Calculated properties

AgBC4PN3 [R3m]; HSE06 (remark: doubtful: the cell and its end members may not have kept one structure); energy of mixing from AgBC4N4 and AgBC4P4 in the P-43m structure: -24.28 meV/atom